First-principles data

crystal  space group  system  expt.  functional  result
VNbB<sub>4</sub>  Pmma  2/2 superlattice  -  DFT-r2SCAN  volume 8.6 Å3/atom
rutile SnO2  P42/mnm  -3% uniaxial strain along [001], other dimensions held  unstrained SnO2 (rutile, P42/mnm): band gap 3.62 eV (298 K)  DD-RSH-CAM  theoretical minimum vertical band gap 4.556 eV
HgCdMg<sub>2</sub>Se<sub>4</sub>  I-4  -  -  DFT-r2SCAN  volume 27.7 Å3/atom
NaRhF6  R-3  -  -  PBEsol+DMFT  maximum PM-phase persistent d-shell moment 1.669 μ_B; largest instantaneous d-shell moment m<sub>inst</sub> 2.033 μ_B